Simulation summary

PET-OMAD-S (machine-learned potential) predicts that ordered Ta$_{0.5}$Nb$_{0.5}$N in P3m1 has an isotropic shear modulus μ (Hill approximation) of 118.9 GPa, a polycrystalline Young's modulus (Hill) of 314.9 GPa, an elastic constant C$_{11}$ of 423.8 GPa, an elastic constant C$_{12}$ of 165.2 GPa, an elastic constant C$_{13}$ of 282.1 GPa and an elastic constant C$_{33}$ of 418.2 GPa. DFT-LDA predicts that AgCuAuSn in F$\bar{4}$3m has a volume per atom of 16.6 Å^3/atom. PET-OMat-S (machine-learned potential) gives SnNiPF in P4/mmm (at 4 GPa) a volume per atom of 16.4 Å^3/atom. AM05 gives ordered Rb$_{1.5}$K$_{1.5}$AgO in P$\bar{4}$m2 an enthalpy of formation of -0.56 eV/atom. HSE06 hybrid DFT predicts that magnesium metasilicate in Pmn2$_1$ (at 2 GPa) has a calculated band-gap energy of 5.28 eV. Measurements on MgSiO3 (enstatite, Pbca) at ambient pressure find a band gap of 8.8 eV (300 K, normal-incidence specular reflectance). SevenNet-l3i5 (machine-learned potential) gives Ga$_4$P$_3$N in P$\bar{4}$3m a volume per atom of 18.1 Å^3/atom. rSCAN predicts that rubidium hexafluorostannate in P$\bar{3}$m1 has a volume per atom of 16.6 Å^3/atom. PET-OMat-S (machine-learned potential) gives VNbO4 in Cmmm (+1% biaxial strain in the (100) plane) a strain energy E$_s$ of 3.448 meV atom⁻¹ and an average in-plane normal stress (+ tensile, − compressive) of 4.555 GPa.